Simulation summary

| compound | space group | functional | average DOS within approximately ±0.2 eV of the Fermi level [states/eV per atom] | spin polarization near EF [%] | arithmetic mean of the Voigt and Reuss shear moduli [GPa] | polycrystalline Young's modulus (Hill) [GPa] | elastic modulus C11 [GPa] | elastic modulus C12 [GPa] |
|---|---|---|---|---|---|---|---|---|
| cubic NbMn4Cd | F-43m, cubic | PBEsol | 1.237 | 49.85 | 51.49 | 143.3 | 316.6 | 171.7 |